Simulation summary

Calculations on Ga4SSe4Te (Pmm2, orthorhombic) (superlattice with 2/2 periodicity) with r²SCAN yield a mean distance from S to its 2 nearest neighbours of 2.248 Å.
With HSE06+D3, we obtain for GeS2Se2Si (P21, monoclinic) (superlattice with 2/2 periodicity) a mean distance from S to its 2 nearest neighbours of 2.180 Å and a mean distance from Se to its 2 nearest neighbours of 2.314 Å.